Computed values

- SiF + I channel of gas-phase SiFI dissociation: ωB97M-V//ωB97X-D3(BJ) (remark: not checked against measurements) BDE(0 K) 3.08 eV
- Y-substituted polar orthorhombic HfO₂ with Y on 6.25% of cation sites and 1.56% of the O sites vacant to compensate it, no applied stress, random alloy modelled by one Hf₃₀Y₂O₆₃ SQS, single-domain, axis convention: 1 the longest axis, 3 parallel to P on the fluorite-referenced branch: LDA (remark: not checked against measurements) stiffness coefficient C44 90 GPa, stiffness coefficient C55 89 GPa, stiffness coefficient C66 127 GPa
- two-atom system of uncharged Kr and Mo in free space, lowest-energy state found, ratio of the interatomic potential to the unscreened nuclear repulsion: scalar-relativistic r²SCAN (remark: not checked against measurements) Coulomb screening factor for atoms 3.5 Å apart 1.68e-06
- hafnium oxide (HfO₂) [Pca2₁], interstitial Ag (Agᵢ) diffusion, path: the lowest for long-range travel along one line, charge 0: HSE06 (remark: not checked against measurements) migration barrier Em 1.11 eV
- SiO₂/Si₃N₄, Si atom (bonded to 3 O at 1.65 to 1.67 Å and 1 Si at 2.63 Å; 1.4 Å from the defect's centre; 1.8 Å into the amorphous SiO2 from the interface) at an O vacancy (charge 0; 2.7 Å into the amorphous SiO2 from the interface) in a stack: HSE06 ΔSCF (remark: atoms' shifts narrowly missed their lab check; one small model of the interface; the frozen core made Si's shifts 12% too large in test molecules) ΔEB(Si 2p) relative to the same atom in the defect-free system -0.71 eV
- amorphous ternary oxide containing gallium and zinc in a mole ratio of 1 to 1, Ga atom (bonded to 5 O; 3.72 Å from the defect) at interstitial H (charge +1; as a hydroxyl; nearest metals Ga at 2.4 Å, Ga at 2.4 Å, Ga at 2.9 Å, Ga at 3.1 Å and Ga at 3.7 Å): HSE06 on r²SCAN geometries (remark: such values missed their lab check; a learned potential made the glass) NQCC C_Q for Ga-71 -10.1 MHz
- the gas-phase dissociation ZnEt2(thf) → ZnEt(thf) + C2H5, thf: tetrahydrofuran: B2GP-PLYP-D3(BJ)//ωB97X-D3(BJ) (remark: not checked against measurements) BDE(0 K) 2.86 eV
- sphalerite-type Zn₀.₆₇Mg₀.₃₃O with Ge occupying 2.08% of the cation sublattice and compensating vacancies occupying 2.08% of it, cell and ions relaxed to zero stress, single Zn₃₀Mg₁₆GeO₄₈ SQS cell: r2SCAN (remark: not checked against measurements) relative energy with respect to the wurtzite phase 31.9 meV per formula unit
- IGZO (InGaZnO₄) [P2/m], P incorporated on the O sublattice, Ga and Zn ordered in rows, charge 0, spin 1/2, on the O site with 2 Ga and 2 Zn at a mean 2.03 Å, about Cs symmetry, nucleus: P with 2 Ga at 2.21 Å and 2 Zn at 2.22 to 2.42 Å, part of the defect and with the most spin: r²SCAN on HSE06 geometries (remark: this charge is never the stable one; the isotropic part lacks core polarization) isotropic ³¹P hyperfine coupling constant 281 MHz, ³¹P dipolar HFC A_dip (A∥ = A_iso + 2A_dip) 220 MHz
- SiCl₃N(CH₃)₂ adsorbed on the Si-terminated TiSi(210) surface (b < c < a): rev-vdW-DF2 (remark: this method missed its lab check on binding energies) adsorption free energy in the harmonic approximation at 200 °C and 10 Pa 0.46 eV, adsorption free energy in the harmonic approximation at 300 °C and 10 Pa 0.73 eV, adsorption free energy in the harmonic approximation at 400 °C and 10 Pa 0.99 eV
- SiH₃ adsorbate layer on the Si termination of ZrSi₂(021) (axis convention c < a < b), A = 0.92 nm²: optB88-vdW//rev-vdW-DF2 (remark: not checked against measurements; at best metastable in rev-vdW-DF2) E_form per adsorbate (mean, 8.7 nm⁻², reference states SiH₄(g), H₂(g)) -0.22 eV, E_form per adsorbate (mean, 9.8 nm⁻², reference states SiH₄(g), H₂(g)) -0.02 eV
- the aqueous reaction H2O2 + GeHF(GeH3)2 → H2O + GeF(OH)(GeH3)2, undissociated molecules at 1 mol/L in pure water, no explicit solvent: ωB97M-V/SMD//B3LYP-D4 (remark: checked against only a few measurements) Gibbs free energy of reaction at 25 °C -375.9 kJ/mol, electronic energy of reaction -394.2 kJ/mol
- monoclinic zirconia [P2₁/c], N at an interstitial site, charge 0, spin 1/2, about C1 symmetry, nucleus: O with 3 Zr at 2.05 to 2.17 Å, 2.52 Å from the atom with the most spin: PBEsol on HSE06 geometries (remark: this charge is never the stable one) isotropic part of the ¹⁷O hyperfine tensor -11.0 MHz, axial component of the ¹⁷O hyperfine tensor, (A∥ − A_iso)/2 -9.62 MHz, e²qQ/h for ¹⁷O -0.66 MHz, atomic spin population (Voronoi partitioning) 0.060 electrons
- Zn-doped tetragonal (P42/nmc) Hf₀.₅Zr₀.₅O₂ with Zn on 3.12% of cation sites and compensating vacancies on 1.56% of O sites, epitaxially strained to the (111) plane of the polar phase at 0% biaxial strain, in its own lowest-energy orientation, single Zr₁₆Hf₁₅ZnO₆₃ SQS: HSE06 on r²SCAN+rVV10 geometries (remark: not checked against measurements) calculated E_gap (counting any defect levels) 5.70 eV
- the reaction Al(CH3CH(CH2)CH3)2(CH2CHCH2)* → Al(CH3CH(CH2)CH3)(CH2CHCH2)* + CH3CH(CH2)CH3* on Al/Rh-terminated RhAl(110): harmonic transition-state theory on RPBE//rev-vdW-DF2 (remark: a bond is so stretched that an adsorbate may be little more than its pieces; no saddle was found on the path) log₁₀ of the forward rate constant kf (s⁻¹) at 200 °C 10.0, log₁₀ of the forward rate constant kf (s⁻¹) at 300 °C 10.7, log₁₀ of the forward rate constant kf (s⁻¹) at 400 °C 11.1
- TaN(10-11) surface reaction Ta(NH₃)F₃* → Ta(NH₃)F₂* + F* (ε phase, N-terminated slab): optB88-vdW//rev-vdW-DF2 (remark: this method puts whole depositions too far uphill) ΔE_rxn (species adsorbed separately) -0.71 eV